* orthorhombic K<sub>2</sub>Pd<sub>3</sub>Te<sub>4</sub> (Fmmm), (001) slab, 13.5 Å film: GGA-PBEsol E<sub>vac</sub> − E<sub>CBM</sub> 3.11 eV
* rhombohedral Nb<sub>2</sub>W<sub>5</sub> (R-3m), (0001) slab, 12.9 Å film: HSE vacuum work function 4.27 eV
* monoclinic ordered GeS<sub>0.5</sub>Se<sub>0.25</sub>Te<sub>0.25</sub> (P2<sub>1</sub>/m): GGA-PBEsol smallest interatomic separation 2.526 Å
* tetragonal Cs<sub>2</sub>VF<sub>4</sub> (I4/mmm), (100) slab, 4.2 Å film: r2SCAN+D3(BJ)-ATM (remark: not the ground state) computed E<sub>gap</sub> 0.91 eV